Simulation summary

the lithium–tantalum neutral-atom pair in isolation (lowest-energy spin-unrestricted solution found) was studied in scalar-relativistic LDA (remark: unlike r2SCAN's), where its net unpaired electron count at an internuclear distance of 0.3 Å equals 2, its net unpaired electron count at an internuclear distance of 0.35 Å equals 0.00, its net unpaired electron count at an internuclear distance of 0.4 Å equals 0.00 and its net unpaired electron count at an internuclear distance of 1.6 Å equals 0.00.
the potassium–zinc neutral-atom pair in isolation (lowest-energy spin-unrestricted solution found) was studied in scalar-relativistic r²SCAN, where its net unpaired electron count at an internuclear distance of 1.1 Å equals 1, its net unpaired electron count at an internuclear distance of 1.2 Å equals 1, its net unpaired electron count at an internuclear distance of 1.3 Å equals 1, its net unpaired electron count at an internuclear distance of 1.4 Å equals 1, its net unpaired electron count at an internuclear distance of 1.5 Å equals 1 and its net unpaired electron count at an internuclear distance of 1.6 Å equals 1.
the silicon–phosphorus neutral-atom pair in isolation (lowest-energy spin-unrestricted solution found) was studied in scalar-relativistic ωB97M-V (remark: unlike r2SCAN's), where its net unpaired electron count at an internuclear distance of 0.3 Å equals 3.
the chromium–lead neutral-atom pair in isolation (lowest-energy spin-unrestricted solution found) was studied in scalar-relativistic Hartree-Fock (remark: unlike r2SCAN's), where its net unpaired electron count at an internuclear distance of 1.1 Å equals 6, its net unpaired electron count at an internuclear distance of 1.2 Å equals 6, its net unpaired electron count at an internuclear distance of 1.3 Å equals 8, its net unpaired electron count at an internuclear distance of 1.4 Å equals 8, its net unpaired electron count at an internuclear distance of 2 Å equals 8 and its net unpaired electron count at an internuclear distance of 2.2 Å equals 8.
Within scalar-relativistic ωB97M-V, the rhodium–lutetium neutral-atom pair in isolation (lowest-energy spin-unrestricted solution found) (remark: unlike r2SCAN's) is found to have a net unpaired electron count at an internuclear distance of 0.8 Å of 0.00.
Within scalar-relativistic r²SCAN, the strontium–antimony neutral-atom pair in isolation (lowest-energy spin-unrestricted solution found) is found to have a net unpaired electron count at an internuclear distance of 0.7 Å of 1, a net unpaired electron count at an internuclear distance of 0.8 Å of 1, a net unpaired electron count at an internuclear distance of 0.9 Å of 1, a net unpaired electron count at an internuclear distance of 1 Å of 1, a net unpaired electron count at an internuclear distance of 1.1 Å of 1 and a net unpaired electron count at an internuclear distance of 1.2 Å of 1.
the boron–chromium neutral-atom pair in isolation (lowest-energy spin-unrestricted solution found) was studied in scalar-relativistic MP2 (remark: unlike r2SCAN's), where its net unpaired electron count at an internuclear distance of 0.6 Å equals 1, its net unpaired electron count at an internuclear distance of 1.2 Å equals 1, its net unpaired electron count at an internuclear distance of 1.3 Å equals 1, its net unpaired electron count at an internuclear distance of 1.4 Å equals 1 and its net unpaired electron count at an internuclear distance of 1.5 Å equals 1.
the sulfur–tantalum neutral-atom pair in isolation (lowest-energy spin-unrestricted solution found) was studied in scalar-relativistic Hartree-Fock (remark: unlike r2SCAN's), where its net unpaired electron count at an internuclear distance of 1 Å equals 5, its net unpaired electron count at an internuclear distance of 1.1 Å equals 5, its net unpaired electron count at an internuclear distance of 1.2 Å equals 5, its net unpaired electron count at an internuclear distance of 1.3 Å equals 3, its net unpaired electron count at an internuclear distance of 1.8 Å equals 3 and its net unpaired electron count at an internuclear distance of 2 Å equals 3.
Within scalar-relativistic r²SCAN, the xenon–iridium neutral-atom pair in isolation (lowest-energy spin-unrestricted solution found) is found to have a net unpaired electron count at an internuclear distance of 0.9 Å of 1, a net unpaired electron count at an internuclear distance of 1 Å of 1, a net unpaired electron count at an internuclear distance of 1.1 Å of 1, a net unpaired electron count at an internuclear distance of 1.2 Å of 1, a net unpaired electron count at an internuclear distance of 1.3 Å of 1 and a net unpaired electron count at an internuclear distance of 1.4 Å of 1.
Within scalar-relativistic r²SCAN, the oxygen–potassium neutral-atom pair in isolation (lowest-energy spin-unrestricted solution found) is found to have a net unpaired electron count at an internuclear distance of 0.35 Å of 1, a net unpaired electron count at an internuclear distance of 0.4 Å of 1, a net unpaired electron count at an internuclear distance of 0.45 Å of 1, a net unpaired electron count at an internuclear distance of 0.5 Å of 1, a net unpaired electron count at an internuclear distance of 0.6 Å of 1 and a net unpaired electron count at an internuclear distance of 0.7 Å of 1.
the ruthenium–tellurium neutral-atom pair in isolation (lowest-energy spin-unrestricted solution found) was studied in scalar-relativistic r²SCAN, where its net unpaired electron count at an internuclear distance of 0.35 Å equals 2, its net unpaired electron count at an internuclear distance of 0.4 Å equals 4, its net unpaired electron count at an internuclear distance of 0.45 Å equals 2, its net unpaired electron count at an internuclear distance of 0.5 Å equals 4, its net unpaired electron count at an internuclear distance of 0.6 Å equals 2 and its net unpaired electron count at an internuclear distance of 0.7 Å equals 2.
the aluminum–osmium neutral-atom pair in isolation (lowest-energy spin-unrestricted solution found) was studied in scalar-relativistic r²SCAN, where its net unpaired electron count at an internuclear distance of 0.6 Å equals 1, its net unpaired electron count at an internuclear distance of 0.7 Å equals 1, its net unpaired electron count at an internuclear distance of 0.8 Å equals 1, its net unpaired electron count at an internuclear distance of 0.9 Å equals 1, its net unpaired electron count at an internuclear distance of 1 Å equals 1 and its net unpaired electron count at an internuclear distance of 1.1 Å equals 1.
the chromium–lanthanum neutral-atom pair in isolation (lowest-energy spin-unrestricted solution found) was studied in scalar-relativistic r²SCAN, where its net unpaired electron count at an internuclear distance of 0.8 Å equals 1, its net unpaired electron count at an internuclear distance of 0.9 Å equals 1, its net unpaired electron count at an internuclear distance of 1 Å equals 1, its net unpaired electron count at an internuclear distance of 1.1 Å equals 1, its net unpaired electron count at an internuclear distance of 1.2 Å equals 1 and its net unpaired electron count at an internuclear distance of 1.3 Å equals 1.
Within scalar-relativistic Hartree-Fock, the manganese–cesium neutral-atom pair in isolation (lowest-energy spin-unrestricted solution found) (remark: unlike r2SCAN's) is found to have a net unpaired electron count at an internuclear distance of 1.4 Å of 4, a net unpaired electron count at an internuclear distance of 1.5 Å of 4, a net unpaired electron count at an internuclear distance of 1.6 Å of 4, a net unpaired electron count at an internuclear distance of 1.8 Å of 4, a net unpaired electron count at an internuclear distance of 2.2 Å of 8 and a net unpaired electron count at an internuclear distance of 2.4 Å of 8.
the neon–aluminum neutral-atom pair in isolation (lowest-energy spin-unrestricted solution found) was studied in scalar-relativistic LDA (remark: unlike r2SCAN's), where its net unpaired electron count at an internuclear distance of 0.1 Å equals 1.
the tellurium–tungsten neutral-atom pair in isolation (lowest-energy spin-unrestricted solution found) was studied in scalar-relativistic CCSD(T) (remark: unlike r2SCAN's), where its net unpaired electron count at an internuclear distance of 1.6 Å equals 2 and its net unpaired electron count at an internuclear distance of 1.8 Å equals 2.